When the neutral point defect Te_{S} (site 3 of 3) in V2Mo2S3Te5 [P3m1, No. 156] (36-atom supercell) is calculated with hybrid DFT (HSE06) (remark: doubtful: the cells may be in different spin or electronic states, so their differences needn't come from the stated change), the density of states within about 0.4 eV of the Fermi level is 0.136 states/eV per atom, the spin polarisation near the Fermi level is 4.77 %, the net spin moment of the cell is 6.538 μB and the largest spin moment on one atom is 1.610 μB.